| crystal | space group | system | method | remark | result |
|---|---|---|---|---|---|
| Mo1 N3 Y1 | Cmcm | S_N defect (3-fold site), doped with 8.33% sulfur | optPBE-vdW | - | computed widest gap near the Fermi level 0.568 eV; computed gap between filled and empty levels 0.000 eV |
| AgSn2Sb3 | Cc | neutral Sb vacancy (site 3 of 3), 36-atom cell | PBEsol | - | density of states within about 0.4 eV of the Fermi level 0.248 states/eV per atom |
| Ag2 Cd1 Pb1 Te4 | Fmm2 | - | LDA | - | density of states within about 0.4 eV of the Fermi level 0.398 states/eV per atom |
| Ba1 Ir1 O6 Sb1 | P312 | (11-20) surface, film thickness 10.6 Å | vdW-DF-cx | - | magnetic moment 0.11 μB per atom |
| As2 Ba1 Mn1 O8 | C2/m | - | PBEsol | not the ground state | lowest optical phonon at the zone centre (negative if imaginary) 55.71 cm⁻¹ |
| TiGaF5 | C2/c | Sc substituting for Ti, 1 in 4 | PBEsol | - | substitution energy -1.16 eV |
| Ba1 Mg2 O8 P2 | P-3 | (10-11) surface, film thickness 8.0 Å | HSE06 | - | surface energy 0.42 J/m² |
| NbRu4CuAl4 | Amm2 | (010) surface, 6.3 Å film | BEEF-vdW | doubtful: it includes the strain energy of another functional's geometry | surface energy 2.14 J/m² |